Computed values

Formula	Symmetry	Case	Method	Remark	Result
clean TiN(100) surface	-	bis(tert-butylimido)bis(dimethylamido)molybdenum adsorbed on a full inhibitor layer of bis(dimethylamino)dimethylsilane (bound by SiMe2(NMe2)2 → SiC4H12N* + C2H6N*; 1.1 per nm²), 1.78 nm² cell	transition-state theory on optB88-vdW//r2SCAN+rVV10	not checked against measurements; with estimated vibrations	Arrhenius parameter Ea of molecular desorption at 250 °C 0.96 eV; log10 of the molecular desorption rate constant in s⁻¹ at 150 °C 8.2; log10 of the molecular desorption rate constant in s⁻¹ at 250 °C 10.4; log10 of the molecular desorption rate constant in s⁻¹ at 350 °C 11.9
zinc-blende GeSi	-	point defect Ni_i, in the growth that favours it most, with chemical potentials relative to the elements of -1.05 eV for Ni	r2SCAN with HSE06 band edges	a lower state may be missing; the defect may not keep this charge in a larger cell; not checked against measurements	formation energy (charge +2, Fermi level at VBM) 2.47 eV; formation energy (charge +1, Fermi level at VBM) 2.25 eV; formation energy (charge -1, Fermi level at VBM) 3.62 eV
wurtzite GaN with B on 16.7% of the cation sites	-	(0001) film at +2% biaxial strain, one quasi-random Ga40B8N48 cell	r2SCAN+rVV10	-	mean Born effective charge of Ga, ⊥ c 2.65 e; average Born effective charge of Ga along the c axis 2.78 e; mean Born effective charge of B, ⊥ c 2.41 e; average Born effective charge of B along the c axis 2.45 e; mean Born effective charge of N, ⊥ c -2.61 e; average Born effective charge of N along the c axis -2.72 e
bixbyite In2O3	-	V_In–Ti_In center, charge -1, spin 1/2, on the In site with 6 O at a mean 2.18 Å and the In site with 6 O at a mean 2.19 Å, about C1 symmetry, nucleus: In with 6 O at 2.10 to 2.27 Å, 2.27 Å from the atom with the most spin	HSE06	this charge is never the stable one; the isotropic part lacks core polarization	A(¹¹⁵In) principal value (smallest in magnitude) -118 MHz; A(¹¹⁵In) principal value (second largest in magnitude) -119 MHz; largest-magnitude principal value of the ¹¹⁵In hyperfine tensor -122 MHz
N solute at the Σ19(116)[1-10] symmetric tilt GB in bcc Mo	-	interstitial, 3.27 solute atoms per nm²	LAK + Landauer transport	the same calculation in r2SCAN missed its lab check on pure metals' clean boundaries; may not be converged; the boundary changed form in its last relaxation	added area-specific resistance vs. the undoped boundary 0.14 fΩ m²; areal resistance 1.04 fΩ m²; mean electron reflectivity 55.3 %; G/A (Landauer) 0.5335 ×10¹⁵ S/m²
the reaction Al(N(CH3)2)(Me-amd)* → Al(Me-amd)* + N(CH3)2* on Al-terminated θ-CuAl2(001)	-	Me-amd: N,N'-dimethylacetamidinate	optB88-vdW//rev-vdW-DF2	this method puts whole depositions too far uphill	reaction energy at infinite separation of the adsorbed species 0.12 eV
non-crystalline In-Zn oxide of metal composition In:Zn = 2:1	-	O atom (bonded to 3 In and 1 Zn; 3.08 Å from the defect) at an O vacancy (charge +2; the missing O was bonded to 3 In; nearest metals In at 2.2 Å, In at 2.4 Å, In at 2.6 Å, In at 3.2 Å and Zn at 3.3 Å)	r2SCAN	not checked against measurements; a learned potential made the glass; without the cell's charged background, about 0.2 eV higher per unit of positive charge; with the core hole its sign may differ	ΔEB(O 1s, initial state) with respect to the pristine-film O average 0.96 eV; initial-state contribution to the O 1s binding energy shift, referenced to the same atom with no defect present 0.24 eV
a-In–Ga–Zn–O with cation ratio In:Ga:Zn = 5:1:3	-	O atom (bonded to 2 In, 1 Ga and 1 Zn; 2.47 Å from the defect) at an O vacancy (charge 0; the missing O was bonded to 1 Ga and 2 Zn; nearest metals Ga at 1.6 Å, Zn at 1.7 Å, Zn at 1.7 Å, Zn at 3.0 Å and Zn at 3.2 Å)	HSE06 on r2SCAN geometries	such values missed their lab check; a learned potential made the glass	C_Q (e²qQ/h) of ¹⁷O -2.86 MHz
Si	-	point defect Os_i, charge -1, spin 1/2, about D2d symmetry, nucleus: Si with 4 Si at 2.30 to 2.35 Å, 4.77 Å from the atom with the most spin, mean of 4 alike	HSE06	the isotropic part lacks core polarization	²⁹Si isotropic hyperfine coupling constant 5.51 MHz; axial component b of the ²⁹Si hyperfine tensor (A∥ = a + 2b) 0.28 MHz
W	Im-3m	in shear on (112) along [11-1], other stresses relaxed	r2SCAN	-	volumetric strain at a shear strain of 21% 2.0 %; volumetric strain at a shear strain of 24.5% 2.6 %; volumetric strain at a shear strain of 28% 3.2 %
amorphous HfO2 with 6.7 OH/nm²	-	reaction O-H* + HfCp2Me2 → O-Hf(C5H5)2Me* + CH4 (HfCp2Me2 = bis(cyclopentadienyl)dimethylhafnium) at a full inhibitor layer of (dimethylamino)trimethylsilane (bound by SiMe3(NMe2) + H* → SiC3H9* + C2H7N; 2.5 per nm²), 1.19 nm² cell, gas at 10 Pa	transition-state theory on HSE06-D3(BJ)//r2SCAN+rVV10	not checked against measurements; one patch of a glass that a learned potential made; with estimated vibrations	log10 of the net rate per site in s⁻¹ at 150 °C, for this reaction in the absence of competing ones -19.0; log10 of the net rate per site in s⁻¹ at 250 °C, for this reaction in the absence of competing ones -15.9; log10 of the net rate per site in s⁻¹ at 350 °C, for this reaction in the absence of competing ones -13.7
the gas-phase dissociative electron attachment e⁻ + GaH3(OMe2) → GaH2(OMe2)⁻ (as loosely held pieces) + H	-	-	B2GP-PLYP-D3(BJ)//ωB97X-D3(BJ)	not checked against measurements	thermodynamic threshold (T = 0 K) 2.72 eV